{"formula": "otherwise H-terminated Si(001)-(2×1)", "case": "reaction SiH3Cl(g) → SiH3* + Cl* (dissociative adsorption; SiH3 goes to the Ge atom and Cl to the Si atom) at neighbouring atoms of two dimers in one row (bare Si and bare Ge), A = 2.36 nm² per surface cell", "xc": "r²SCAN+rVV10", "length of the new Si-Ge bond in the product [Å]": 2.38, "length of the new Cl-Si bond in the product [Å]": 2.09}
{"formula": "otherwise Cl-terminated Ge(001)-(2×1)", "case": "reaction SiH2(g) → SiH2* (addition to dangling bonds; the Si atom bridges the two sites) at the two atoms of one dimer (bare Ge and bare Ge), A = 2.56 nm² per surface cell", "xc": "r²SCAN+rVV10", "length of the new Si-Ge bond in the product (shorter of two) [Å]": 2.36, "length of the new Si-Ge bond in the product (longer of two) [Å]": 2.37}